{"formula": "AlScYLaO6", "sg": "R3", "case": "biaxially strained by +1.6% in the (0001) plane, cell otherwise fixed", "xc": "PBEsol", "softest optical mode frequency at q = 0 (negative if unstable) [1/cm]": 106.2, "relative permittivity εr (electronic contribution, averaged over directions)": 4.706, "directionally averaged long-wavelength refractive index": 2.169, "birefringence Δn (ne − no)": -0.108}
{"formula": "MoCo7", "sg": "P-6m2", "xc": "LDA", "softest optical mode frequency at q = 0 (negative if unstable) [1/cm]": 141.9}
{"formula": "In3LaY4O12", "sg": "P-1", "xc": "MACE-MPA-0 (machine-learned potential)", "softest optical mode frequency at q = 0 (negative if unstable) [1/cm]": -50.39}
{"formula": "ScKTe4", "sg": "P4/nbm", "xc": "r²SCAN", "softest optical mode frequency at q = 0 (negative if unstable) [1/cm]": 56.68}
{"formula": "TiPdNi4", "sg": "F-43m", "xc": "PET-OMat-S (machine-learned potential)", "softest optical mode frequency at q = 0 (negative if unstable) [1/cm]": 89.24}
{"formula": "Ag5Al4", "sg": "P-1", "xc": "SevenNet-0 (machine-learned potential)", "softest optical mode frequency at q = 0 (negative if unstable) [1/cm]": 49.93}
{"formula": "Zn5In2O8", "sg": "I-4m2", "xc": "SevenNet-0 (machine-learned potential)", "softest optical mode frequency at q = 0 (negative if unstable) [1/cm]": 42.27}
{"formula": "ordered Rb0.5Cs2.5As", "sg": "P3m1", "xc": "r²SCAN", "softest optical mode frequency at q = 0 (negative if unstable) [1/cm]": 17.42}
{"formula": "C52H62Si2", "sg": "P-1", "case": "under an applied pressure of 3 GPa", "xc": "r2SCAN+D3(BJ)", "softest optical mode frequency at q = 0 (negative if unstable) [1/cm]": 20.19}
{"formula": "NiPdCo2Fe4", "sg": "Amm2", "xc": "PET-OMat-S (machine-learned potential)", "softest optical mode frequency at q = 0 (negative if unstable) [1/cm]": 68.64}
{"formula": "ordered In0.5Al0.5Se", "sg": "R-3m", "xc": "PBEsol", "softest optical mode frequency at q = 0 (negative if unstable) [1/cm]": 37.65}
{"formula": "Al3Cu4PtRu2", "sg": "P3m1", "xc": "MACE-MPA-0 (machine-learned potential)", "softest optical mode frequency at q = 0 (negative if unstable) [1/cm]": 55.52}
{"formula": "Tl2Fe5Cr", "sg": "I4/mmm", "xc": "PET-OMat-S (machine-learned potential)", "softest optical mode frequency at q = 0 (negative if unstable) [1/cm]": 48.78}
{"formula": "C32H30O8S2", "sg": "P-1", "case": "under an applied pressure of 2 GPa", "xc": "PET-OMAD-S+D3(BJ) (machine-learned potential)", "softest optical mode frequency at q = 0 (negative if unstable) [1/cm]": 45.43}
{"formula": "Ni5Nb", "sg": "C2/m", "xc": "MACE-MPA-0 (machine-learned potential)", "softest optical mode frequency at q = 0 (negative if unstable) [1/cm]": 139.5}
{"formula": "InAuS2", "sg": "Pna21", "xc": "PET-OMat-S (machine-learned potential)", "softest optical mode frequency at q = 0 (negative if unstable) [1/cm]": 33.59}
{"formula": "Al4Cu3La2Mg", "sg": "P-4m2", "xc": "PBEsol", "softest optical mode frequency at q = 0 (negative if unstable) [1/cm]": 81.10}
{"formula": "ZnHf3O", "sg": "Cmcm", "xc": "PET-OMat-S (machine-learned potential)", "softest optical mode frequency at q = 0 (negative if unstable) [1/cm]": 69.92}
{"formula": "Mo2WCrC2N2", "sg": "P-3m1", "xc": "MACE-MPA-0 (machine-learned potential)", "softest optical mode frequency at q = 0 (negative if unstable) [1/cm]": 54.41}
{"formula": "Zr2CoPtCu2Al2", "sg": "P-4m2", "xc": "MACE-MPA-0 (machine-learned potential)", "softest optical mode frequency at q = 0 (negative if unstable) [1/cm]": 42.31}
{"formula": "wurtzite CdO", "sg": "P63mc", "xc": "r²SCAN", "softest optical mode frequency at q = 0 (negative if unstable) [1/cm]": 57.92}
{"formula": "Hg2Cu9Ge", "sg": "P4/mmm", "xc": "HSE06", "softest optical mode frequency at q = 0 (negative if unstable) [1/cm]": 60.89}
{"formula": "Pb2Zn3SeTe4", "sg": "I4mm", "xc": "MACE-MPA-0 (machine-learned potential)", "softest optical mode frequency at q = 0 (negative if unstable) [1/cm]": -123.2}
{"formula": "AlCsSe2", "sg": "C2/c", "xc": "SOGGA", "softest optical mode frequency at q = 0 (negative if unstable) [1/cm]": 31.40}
{"formula": "LuZrSi2", "sg": "Amm2", "xc": "PBEsol", "softest optical mode frequency at q = 0 (negative if unstable) [1/cm]": 136.9}
{"formula": "Te2SbAsCl2", "sg": "Cm", "xc": "rVV10", "softest optical mode frequency at q = 0 (negative if unstable) [1/cm]": 25.08}
{"formula": "PbZn3CdO6", "sg": "R3m", "xc": "SevenNet-l3i5 (machine-learned potential)", "softest optical mode frequency at q = 0 (negative if unstable) [1/cm]": 42.22}
{"formula": "MgMnCoPt", "sg": "F-43m", "xc": "PBEsol", "softest optical mode frequency at q = 0 (negative if unstable) [1/cm]": 164.7}
{"formula": "PbCdAg2O4", "sg": "P2/m", "xc": "MACE-MPA-0 (machine-learned potential)", "softest optical mode frequency at q = 0 (negative if unstable) [1/cm]": -31.02}
{"formula": "GaPt6Ta", "sg": "P4/mmm", "xc": "PBEsol", "softest optical mode frequency at q = 0 (negative if unstable) [1/cm]": 78.73}
{"formula": "Zr2Ga3", "sg": "Cmcm", "xc": "PET-MAD-S 1.6 (machine-learned potential)", "softest optical mode frequency at q = 0 (negative if unstable) [1/cm]": 64.35}
{"formula": "CuCo3Mo3", "sg": "R3m", "xc": "EAM (force field)", "softest optical mode frequency at q = 0 (negative if unstable) [1/cm]": 43.21}